First-principles data

Q: What does crystal optics for second-harmonic generation (r2SCAN+rVV10's bands, shifted to HSE06's gap) give for rhombohedral B4N4H3F3 in R3 (wavelength: 532)?
A: The walk-off angle along the optimal phase-matching direction at 532 nm is 12.9 deg, the double refraction for 532 nm light is 0.265 and the shortest wavelength generated by phase-matched frequency doubling is 205 nm.

Task: estimate the crystal optics for second-harmonic generation (r2SCAN+D4's bands, shifted to HSE06's gap) result for monoclinic zinc metaborate (ZnB2O4) in C2 (wavelength: 532).
Answer: walk-off angle along the optimal phase-matching direction at 532 nm 3.4 deg, double refraction for 532 nm light 0.106 and shortest wavelength generated by phase-matched frequency doubling 211 nm